Computed values

Calculations on CuRuO(AsO4) (P-1, no. 2) with HSE06 yield a magnitude of the largest Cu magnetic moment within atomic spheres of 0.65 Bohr magnetons, a magnitude of the largest Ru magnetic moment within atomic spheres of 0.62 Bohr magnetons and a magnitude of the largest O magnetic moment within atomic spheres of 0.14 Bohr magnetons.
Calculations on Zn2MnSe3 (Cc, no. 9) with r²SCAN yield a lowest spin-wave speed c_min of 0.45 km/s.
With r2SCAN+SOC, we obtain for mobile electrons in ZrGeTe (P4/nmm, no. 129) (remark: The undoped crystal's own electrons and holes change the coefficient by 10 μV/K or more up to 10²¹ per cm³ at 300 K, up to 10²¹ at 600 K and up to 10²¹ at 900 K, and the second set's often at heavier doping and lower temperature too. Those values, of which some even have their sign reversed, hang on the overlap, and on giving electrons and holes the same relaxation time. r2SCAN can close a real gap. HSE06 gives these bands no gap) a thermopower S with 1e+18 carriers/cm³ at room temperature of 0 μV K⁻¹, a thermopower S with 1e+19 carriers/cm³ at room temperature of 0 μV K⁻¹ and a thermopower S with 1e+20 carriers/cm³ at room temperature of 0 μV K⁻¹.
Calculations on P-62m TaN(10-10) on F-43m CdTe(110) with r2SCAN+rVV10 yield a d_min (film–substrate) of 2.56 Å and an interface dipole potential of 0.19 eV.
Calculations on Sr4MgAu (P21/m) with r²SCAN yield a magnitude of the Au quadrupole coupling constant of 86.5 MHz and a highest NQR transition frequency for Au of 48.9 MHz.
With r2SCAN+SOC, we obtain for Y3CuSiS7 (P63) a Sa (undoped, 900 K) of -566 μV K⁻¹ and an undoped thermopower at 900 K with ∇T along c of -1074 μV K⁻¹.
Calculations on mobile electrons in YSe2 (P21/c, no. 14) with r2SCAN+SOC (remark: The undoped crystal's own electrons and holes change the coefficient by 10 μV/K or more up to 10¹⁸ per cm³ at 300 K, up to 10¹⁹ at 600 K and up to 10²⁰ at 900 K, and the second set's often at heavier doping and lower temperature too. Those values, of which some even have their sign reversed, hang on the gap, and on giving electrons and holes the same relaxation time. r2SCAN usually makes a gap too narrow. HSE06 gives these bands a gap of 0.54 eV) yield a thermopower S with 1e+20 carriers/cm³ at room temperature of -57 μV K⁻¹.
Calculations on the 197Au Mössbauer spectrum of AuRh5Se8 (F-43m) with r²SCAN yield a quadrupole splitting (QS) at the Au site of 0.02 mm/s.